First-principles data

1. monoclinic HfO₂ (space group P2₁/c), vacancy–tin defect pair (V(O)–Sn(Hf)), charge +1, spin 1/2, on the O site with 3 Hf at a mean 2.08 Å, about C1 symmetry, nucleus: O with 4 Hf at 2.10 to 2.34 Å, 4.15 Å from the atom with the most spin: r²SCAN on HSE06 geometries (remark: this charge is never the stable one; in a test radical the isotropic part was over 25% off the all-electron value) isotropic ¹⁷O hyperfine coupling a -9.30 MHz, axial ¹⁷O hyperfine coupling b (A∥ = a + 2b) -2.60 MHz
2. uncovered (0001) face of ruthenium, band of the in-plane vibration of H bonded to three Ru (the higher in wavenumber of 2 such; one mode per cell) at the reacting site after the step H2O → OH* + H* (H2O dissociates at a bond to H), cell area 1.0 nm²: r²SCAN+rVV10 (remark: such values missed their lab check in r2SCAN+rVV10; the product may have lower forms) harmonic wavenumber 829 cm-1, harmonic wavenumber with D in place of H 586 cm-1
3. zincblende SiGe (space group F-43m), vacancy–boron defect pair (V(Si)–B(Si)), an ordered alloy, charge -1, spin 1, about Cs symmetry, nucleus: Si with 4 Ge at 2.40 to 2.43 Å, 5.74 Å from the atom with the most spin, mean of 2 alike: hybrid DFT (HSE06) net spin on the atom (in its Voronoi cell) 0.059 electrons, net s spin on the atom (in its PAW sphere) 0.003 electrons, net p spin on the atom (in its PAW sphere) 0.017 electrons, net d spin on the atom (in its PAW sphere) 0.003 electrons
4. As-substituted Si₃Ge (P-4m2, 4.17% of the Si sublattice, dopant concentration 1.5×10²¹ cm⁻³), ordered alloy, periodic array of neutral dopants, site beside 2 Si and 2 Ge, at the undoped r2SCAN lattice, site symmetry mm2, no spin-orbit coupling: DFT (r2SCAN) (remark: not checked against measurements; another form is close in energy, and other methods may prefer it) energy of the conduction valley at 0.33 of the way from Γ to Z relative to the band edge (undoped host) 0.189 eV, change on doping in the energy of the conduction valley at 0.33 of the way from Γ to Z relative to the band edge -0.046 eV
5. subsurface interstitial H under the Ru/Si-terminated CsCl-type RuSi(110) surface, energetically most favourable site 2.15–4.3 Å into the slab, at 1.4 H atoms per square nanometre: BEEF-vdW on rescaled rev-vdW-DF2 geometries (remark: the same calculation in rev-vdW-DF2 missed its lab check on pure metals) absorption energy (H taken from gaseous ½ H2, negative if exothermic) 1.62 eV, energy relative to H on the surface 1.67 eV
6. Cu substituted at the Ta position in non-crystalline Ta₇₅Si₂₅, sample mean, one value per site: RPBE on r²SCAN geometries (remark: not checked against measurements; a learned potential made the glass) substitution energy (against bulk Cu and bulk Ta) 0.44 eV
7. amorphous InGaZnO4 of low density (4.75 g/cm³), Zn atom (bonded to 4 O; 3.57 Å from the defect) at an O vacancy (charge 0; the missing O was bonded to 3 In and 1 Ga; nearest metals In at 2.0 Å, Ga at 2.0 Å, In at 2.2 Å, In at 2.5 Å and Zn at 3.5 Å): LAK on r²SCAN geometries (remark: such values missed their lab check; a learned potential made the glass; the sign means little, as η is near 1) quadrupole coupling C_Q of ⁶⁷Zn 20.5 MHz
8. the gas-phase reaction VI4 + H2O → VI3(OH) + HI: PBE0-D3(BJ) (remark: not checked against measurements; the barrier from the reactants' complex may be much higher) activation enthalpy at 298 K (one step, from separated reactants) 40.0 kJ/mol, activation entropy at 298 K and 1 bar (one step, from separated reactants) -126 J/(mol K)
9. clean (110) surface of RuAl, Cl atom (in Cl4W; bonded to W, and to 2 Ru of the surface) of reacted WCl6 (split into Cl4W (on Al and Ru) and 2 × Cl (on Al and Ru)), adsorbed at a surface density of 1.00 × 10¹⁴ per cm²: r²SCAN+rVV10 (remark: other products may be lower) bond length Cl-W 2.67 Å, shortest bond length Cl-Ru (to the surface) 2.52 Å, longest bond length Cl-Ru (to the surface) 2.68 Å, height above the adsorbate-free surface's top heavy atom 2.3 Å
10. bixbyite In₂O₃, substitutional magnesium impurity at the indium site (Mg(In)), most stable geometry for each charge state: DD-r²SCAN (remark: not checked against measurements) lowest principal value of the elastic dipole (positive if it expands the crystal) (charge -1, Fermi level at the valence band top) -4.6 eV, middle principal value of the elastic dipole (positive if it expands the crystal) (charge -1, Fermi level at the valence band top) -4.6 eV, highest principal value of the elastic dipole (positive if it expands the crystal) (charge -1, Fermi level at the valence band top) -3.7 eV
11. H-passivated Si(100)-2×1 surface made up of H–Si–Si–H dimers, band of the bend of CH bonded to two C and Hf (mixed with the C-C stretch of CH bonded to two C and Hf; the highest in wavenumber of 6 such; 2 modes per cell) at the reacting site after the step Si-H* + HfCp(NMe2)3 → Si-Hf(C5H5)(NMe2)2* + HNMe2, cell area 1.2 nm²: r²SCAN+rVV10 (remark: not checked against measurements; this method's intensities are noisy on Si and Ge, and weak ones by twofold or more; the product may have lower forms) infrared intensity (per cell, field normal to the surface) 3.8 km/mol
12. bare W(110), reaction [C5H4N]* + Hf(NEtMe)4 → NEtMe* + [C5H4N]Hf(NEtMe)3* (Hf(NEtMe)4 = tetrakis(ethylmethylamido)hafnium) at a full inhibitor layer of pyridine (bound by pyridine → C5H4N* + ½ H2; 4.7 per nm²), less one molecule per cell,, 1.48 nm² cell: r²SCAN+rVV10 (remark: not checked against measurements; from a constrained structure, not a true saddle) transition-state energy (relative to the separated reactants) 1.22 eV, activation barrier (from the adsorbed state) 2.36 eV